Computed values

formula & symmetry & system & theory & result \\
\hline
ScNbV2P2 & I4mm & - & DFT-PBEsol & density of states within about 0.2 eV of the Fermi level 0.633 states/eV per atom; shear modulus (Hill average) 86.19 GPa; Young's modulus (Hill average) 223.7 GPa; elastic constant C11 236.0 GPa; elastic constant C12 169.1 GPa; elastic constant C13 131.8 GPa \\
IrMoV2 & Fm-3m, No. 225 & - & DFT-PBEsol & density of states within about 0.2 eV of the Fermi level 1.022 states/eV per atom; shear modulus (Hill average) 121.3 GPa; Young's modulus (Hill average) 317.4 GPa; elastic constant C11 450.9 GPa; elastic constant C12 188.3 GPa; elastic constant C44 115.0 GPa \\
LiZrSe2 & P-3m1 & - & DFT-r2SCAN & density of states within about 0.2 eV of the Fermi level 0.406 states/eV per atom; mean Fermi velocity 5.166 10⁵ m/s \\
Ag5Pd & Cmmm, No. 65 & +2.4% biaxial strain parallel to (100) & optB88-vdW & density of states within about 0.2 eV of the Fermi level 0.272 states/eV per atom \\